DFT results

Compound  Symmetry  Method  Eg^dir − Eg (DD-r2SCANH) [eV]
SbPS4  C2  DD-r2SCANH with spin-orbit coupling  0.12